Within r2SCAN molecular dynamics, the recoil ejection of HfCl from the surface of aminated monoclinic HfO2(001), with 3.8 bridging NH2 and 3.8 bridging OH per nm², then modified (NH2 replaced by Cl: 3.8 per nm²) (E$_{kick}$ = 14.53 eV away from the surface along its normal, on HfCl as a whole incl. bridging ligands, single run, 5 Hf-O and 1 Cl-Hf anchoring bonds, Hf 2.26 Å below the topmost atom, 1.06 nm² cell, 0 K, fragment tracked as kicked atoms with attached ligands, dissociated ones removed) (remark: may be off, as the trajectory didn't conserve energy well) is found to have a force pulling the departing fragment back at t = 14.8 fs of 5.69 eV/Å, a force pulling the departing fragment back at t = 31.3 fs of 5.99 eV/Å, a force pulling the departing fragment back at t = 49.3 fs of 5.30 eV/Å, a force pulling the departing fragment back at t = 71.8 fs of 4.15 eV/Å, a force pulling the departing fragment back at t = 98.8 fs of 1.82 eV/Å and a force pulling the departing fragment back at t = 132.25 fs of 0.98 eV/Å.